Calculated properties

Calculations on La6InAgZn4 (I4/mmm) (-2.4% uniaxial strain along [001]) with HSE yield a calculated bandgap of 0.00 eV. Calculations on CaHf2O6Pb (Imm2, no. 44) with B1WC yield a calculated bandgap of 4.45 eV.